{"formula": "LaFe₂P₂", "sg": "#139", "xc": "r²SCAN", "magnetic moment per atom [μ_B/atom]": 0.00}